DFT results

Task: estimate the PET-OMAD-S (machine-learned potential) result for InAlS3 (space group P63/mmc).
Answer: formation energy per atom -0.77 eV/atom

Task: estimate the TPSS result for Hf<sub>6</sub>CN<sub>5</sub> (space group C2/m) (remark: doubtful: it includes the strain energy of another functional's geometry).
Answer: formation energy per atom -1.76 eV/atom

Task: estimate the PBE result for the barium zirconium ruthenium oxide Ba<sub>2</sub>ZrRuO<sub>6</sub> (space group I4/mmm) (keeping the Sr<sub>2</sub>ZrRuO<sub>6</sub> lattice).
Answer: magnetic moment 0.20 μB per atom

Q: What does PBEsol give for the niobium chromium nitride Nb<sub>2</sub>CrN<sub>3</sub> (space group Immm) (3 GPa)?
A: The magnetic moment is 0.41 μB per atom.

Q: What does PBEsol give for MoReS<sub>2</sub>Te<sub>2</sub> (space group Imm2) (+1% equibiaxial strain in (001))?
A: The calculated band-gap energy is 0.00 eV.

Task: estimate the PBEsol result for Fe<sub>4</sub>Pd intermetallic (space group Fmmm) (keeping the Fe<sub>4</sub>Ni lattice).
Answer: mean distance to the closest neighbouring atom 2.358 Å and average of the 8 shortest interatomic distances from the Pd site 2.469 Å

Task: estimate the PBE result for Sn (space group Immm).
Answer: density 7.092 g/cm^3, mean distance to the closest neighbouring atom 3.321 Å, lattice parameter a 3.478 Å, b lattice parameter 3.876 Å, lattice parameter c 4.123 Å and shortest interatomic distance involving Sn 3.321 Å
As measured, Sn (phase not stated) has a density of 7.3 g/cm³ (293 K, higher of two allotrope values).

Task: estimate the LDA result for PtBi intermetallic (space group Pm-3m).
Answer: DOS near E<sub>F</sub> (about ±0.2 eV) 0.424 states/eV per atom